Simulation summary

- wurtzite gallium(III) nitride, Co substituting for Ga (CoGa), charge 0, spin 2, about Cs symmetry, nucleus: Ga with 4 N at 1.94 to 1.96 Å, 3.18 Å from the atom with the most spin, mean of 2 alike: DD-PBE0 on HSE06 geometries C_Q(⁶⁹Ga) 3.13 MHz, net spin within the atom's Voronoi cell 0.007 electrons
- reaction Ni(tmeda)Cl2(g) + 5/2 SiH3CH3(g) → NiSi2(s) + tmeda(g) + 1/2 SiCl4(g) + 5/2 H2(g) + 5/2 CH4(g), tmeda: tetramethylethylenediamine: ωB97M-V with measured sublimation enthalpies and rev-vdW-DF2's formation energy of the solid (remark: this method missed its lab check) reaction enthalpy at 298 K -2.24 eV
- substitutional As on one Si site 4.4 Å below the Si-terminated (112) surface of tetragonal MoSi₂: BEEF-vdW on rescaled rev-vdW-DF2 geometries (remark: the same calculation in rev-vdW-DF2 missed its lab check on pure metals) formation energy of substitutional As at the Si site relative to AsH₃(g) − 3/2 H₂(g) and Si(s) 0.01 eV
- α-quartz silicon dioxide, O-O pair (Oᵢ–Oᵢ), charge -1, spin 1/2, about C1 symmetry, nucleus: O with 1 O at 1.31 Å and 1 Si at 1.97 Å, part of the defect, 1.31 Å from the atom with the most spin: HSE06 ¹⁷O A-tensor eigenvalue of smallest magnitude 36.5 MHz, principal component of A(¹⁷O) with the second-largest magnitude 40.5 MHz, ¹⁷O HFC principal value A_ii (greatest in magnitude) -198 MHz, core contribution to the ¹⁷O Fermi contact term 64.5 MHz
- a shorted capacitor of wurtzite AlN (0001) between SrO-ended SrRuO3(001) electrodes, 8 cation planes thick, cubic perovskite SrRuO3 strained to fit the film, abrupt single-domain model: r2SCAN+rVV10 (remark: the same calculation in HSE06 missed its lab check; an electrode reconstructed; carriers spilled into the film in r2SCAN+rVV10, so barriers and fields reflect a pinned band edge, not the interface) electron barrier height for polarization directed away from the interface 5.07 eV, electron barrier height for polarization directed toward the interface 0.10 eV, p-type SBH (polarization away from the interface) -0.34 eV, hole injection barrier at the electrode to which the polarization points 4.63 eV
- the aqueous equilibrium [SbF(OH)2(H2O)] + HF ⇌ [SbF2(OH)(H2O)2]: LC-ωPBE-D3(BJ)/SMD//B3LYP-D4 with no outer waters (remark: not checked against measurements, and ωB97M-V/SMD's mean absolute error on binding constants is 8.1 log units) log K_eq at 25 °C 4.0
- Br₂ on the bare p(2×2)-reconstructed Ge(100) surface with buckled dimers, molecularly adsorbed at 0.78 per nm²: r2SCAN+rVV10 (remark: the gap nearly closes, so it's sensitive to the cell and method; at best metastable, as a reacted form is lower in r2SCAN+rVV10) d_min(Br_ads-Ge_surf) 2.43 Å, maximum change in Br–Br bond length upon adsorption 0.352 Å
- bcc niobium metal, substitutional Pt impurity (PtNb): PBEsol (remark: this method missed its lab check) elastic dipole P, with P_ij = P δ_ij (positive for expansion of the host) -4.7 eV
- ruthenium metal (No. 194), freestanding 1.17 nm thick membrane with (101̄0) surface orientation, made, atomic layers: 10, termination: Ru on both faces, cut 0.78 Å above the adjacent layer, top-face adsorbate: ordered O, 8.7 at./nm², temperature: 300 K, transport direction: [0001]: PBEsol on rescaled r2SCAN geometries (remark: not checked against measurements; functionals differ widely on its moments) ballistic-limit G/W 12.6 G₀/nm, ballistic conductance per unit area 0.838 ×10¹⁵ S/m², bulk-normalized ballistic conductance per area 0.495, fraction of bulk conductivity at the same constant scattering time 0.246, majority-spin fraction of the ballistic conductance 52 %, ballistic conductance normalised by that of the bare film for the same transport direction 0.733
- bare W(110), reaction Si2Cl6 → Si(SiCl3)Cl2* + Cl* at a full inhibitor layer of aniline (bound by aniline → C6H6N* + ½ H2; 2.0 per nm²), less one molecule per cell,, 1.48 nm² cell, gas at 10 Pa: transition-state theory on rev-vdW-DF2//r2SCAN+rVV10 (remark: not checked against measurements; an upper limit; other bonds change too; with estimated vibrations) base-10 logarithm of the per-site net rate in s⁻¹ at 250 °C, assuming no competing reactions 4.1, base-10 logarithm of the per-site net rate in s⁻¹ at 400 °C, assuming no competing reactions 4.1, base-10 logarithm of the per-site net rate in s⁻¹ at 550 °C, assuming no competing reactions 4.0
- Pca2_1 ZrO₂ (101) slab in vacuum (8 cation layers), polar axis along c, 1×2 cell, OH⁻ added to the positive face and H⁺ to the negative face, 3 of each per 74 Å² cell: r2SCAN+rVV10 (remark: not checked against measurements) eff. coordination no., cation layer 7 from the positive-polarization side 6.4, eff. coordination no., cation layer 8 from the positive-polarization side 5.1
- clean (111) surface of iridium, Cl atom (in Cl3OW; bonded to W) of reacted WOCl4 (split into Cl3OW (on Ir) and Cl (on Ir)), adsorption density 0.98 nm⁻²: PBEsol ΔSCF on r2SCAN+rVV10 geometries (remark: not checked against measurements; other products may be lower; a charge-transfer final state, so the main line may lie higher) Cl 2p3/2 CLS vs. W-bonded Cl in gas-phase WOCl₄ (WF of the adsorbate-free surface added) -1.90 eV
- an isolated pair of neutral Mg and Rh atoms, lowest electronic state found, head-on collision, by centre-of-mass energy: scalar-relativistic CCSD(T) (remark: not checked against measurements) distance of closest approach at 1000 eV 0.507 Å, distance of closest approach at 3000 eV 0.3376 Å
- amorphous 2:1:3 indium-gallium-zinc oxide, O atom (neighbours Ga at 1.86 Å (which has 3 O), In at 2.14 Å (5 O), In at 2.16 Å (6 O); 2.9 Å from the defect) at an O vacancy (charge +1; the missing O was bonded to 1 In, 1 Ga and 2 Zn; nearest metals Ga at 1.8 Å, Zn at 2.2 Å, Zn at 2.3 Å, In at 2.5 Å and Zn at 3.5 Å): r²SCAN (remark: not checked against measurements; a learned potential made the glass; this form is never the stable one in HSE06) isotropic ¹⁷O hyperfine constant a_iso -39.7 MHz, principal ¹⁷O HFCC (smallest in magnitude) -31.2 MHz, principal value of A(¹⁷O) with the second-largest magnitude -31.6 MHz, largest-magnitude principal component of the oxygen-17 hyperfine interaction -56.2 MHz
- amorphous HfO2 with 6.7 OH per nm², reaction O-H* + SiMe3Cl → O-SiMe3* + HCl (SiMe3Cl = chlorotrimethylsilane), 1.19 nm² cell, gas at 10 Pa: transition-state theory on ωB97M-V//r2SCAN+rVV10 (remark: r2SCAN+rVV10 missed its lab check on sticking probabilities; a lower path may exist; one patch of a glass that a learned potential made; the adsorbed product is no minimum) base-10 logarithm of the per-site net rate in s⁻¹ at 150 °C, assuming no competing reactions -1.5, base-10 logarithm of the per-site net rate in s⁻¹ at 250 °C, assuming no competing reactions -1.3, base-10 logarithm of the per-site net rate in s⁻¹ at 350 °C, assuming no competing reactions -1.1, base-10 logarithm of the per-site net rate in s⁻¹ at 450 °C, assuming no competing reactions -0.9
- non-crystalline In-Zn oxide of metal composition In:Zn = 1:1, O atom (neighbours Zn at 1.91 Å (which has 4 O), In at 2.15 Å (5 O), In at 2.19 Å (6 O), In at 2.20 Å (6 O)), quenched structure 3, no defects: LAK ΔSCF on r2SCAN geometries (remark: not checked against measurements; a learned potential made the glass) O 1s binding energy relative to the average for oxygen in the defect-free film 0.23 eV
- V_O near the Al₂O₃/Al₀.₂₅Ga₀.₇₅N(0001) interface, interface 2 between Al₀.₂₅Ga₀.₇₅N (N face, (0001̄)) and amorphous Al₂O₃, 1.1 Å into the Al₂O₃, 3 Al nearest neighbours: HSE06 (remark: one site in one model; the defect moves or rebonds away from this site; this method missed its lab check) effective Hubbard correlation energy U of the defect at charge 0 2.47 eV
- supported Cu_5 cluster on a single layer of MoTe₂, most stable isomer lying flat on the surface: r2SCAN+rVV10 (remark: the program warned about an electronic state) minimum intra-cluster Cu-Cu bond length 2.33 Å, minimum distance to surface Te atoms 2.53 Å, Bader net charge on the supported cluster (positive = electron-deficient) 0.12 e, net spin magnetization of the cluster by Hirshfeld partitioning 0.5 μ_B, cluster–support adhesion energy, E_adh (gas-phase cluster fixed in the adsorbed geometry as reference, positive for binding) 3.20 eV
- beta-gallia, Ag substituting for Ga (AgGa), Ga site with O coordination number 6 and average bond distance 2.00 Å, supercell moment 1 μB for charge -1, 0 μB for charge -2: HISS mass-weighted displacement ΔQ between charge states -1 and -2 3.53 amu^½ Å, largest shift in atomic position between the relaxed -1 and -2 charge states 0.30 Å
- reaction [Ti(H₃SiO₄)(OH)₃(H₂O)₂] ⇌ [TiO(H₃SiO₄)(OH)₂]⁻ + 2 H₂O + H⁺ in aqueous solution, ligand, in any protonation state: silicate: ωB97M-V/SMD//B3LYP-D4 with 12 explicit outer waters plus a DLPNO-CCSD(T) correction found without them (remark: the same calculation in ωB97M-V/SMD missed its lab check; the method's mean absolute error on like measurements is 1.9 log units) negative base-10 logarithm of the acid dissociation constant at 25 °C 0.9
- corundum (aluminium oxide), Ga substituting for Al (GaAl), neutral defects, 1 × 10²⁰ cm⁻³, directionally averaged: HSE06 (partly with r2SCAN force constants) + T-matrix and Boltzmann transport (remark: the same calculation in r2SCAN missed its lab check) κ_lat at 300 K with boundary scattering (L = 20 nm) 11.7 W m⁻¹ K⁻¹, κ_lat at 300 K with boundary scattering (L = 100 nm) 18.6 W m⁻¹ K⁻¹, κ_lat at 300 K with boundary scattering (L = 1000 nm) 27.0 W m⁻¹ K⁻¹
- gas-phase dissociative ionization e⁻ + SiCl3(NMe2) → SiCl2(NMe2) + Cl⁺ + 2 e⁻: r2SCAN-D4//ωB97X-D3(BJ) (remark: not checked against measurements) reaction threshold energy from thermochemistry at 0 K 17.61 eV
- non-crystalline Ga-Zn oxide of metal composition Ga:Zn = 1:2, Zn atom (bonded to 4 O; 3.45 Å from the defect) at an O vacancy holding one H (charge +1; as H on metal; the missing O was bonded to 2 Ga and 1 Zn; nearest metals Ga at 1.8 Å, Zn at 1.9 Å, Zn at 2.5 Å, Ga at 3.2 Å and Zn at 3.6 Å): r²SCAN (remark: not checked against measurements; a learned potential made the glass; includes a lasting rearrangement of the glass; without the cell's charged background, about 0.2 eV higher per unit of positive charge; with the core hole its sign may differ) initial-state Zn 1s binding energy relative to the average for zinc in the defect-free film 0.15 eV, initial-state Zn 1s core-level binding energy shift relative to the same atom in the defect-free structure -0.12 eV
- reaction Rh(EtCp)(cod)* → Rh(cyclo[C(CHCH3)CHCHCHCH])(cod)* + H* on Rh(111), cod: 1,5-cyclooctadiene: rev-vdW-DF2 carbon-hydrogen distance in the activated complex (bond being broken) 1.43 Å, TS imaginary mode frequency with a frozen slab (absolute value) 786 1/cm, q_ads(TS), net Bader charge 0.14 e, ZPE difference between transition state and initial state -0.15 eV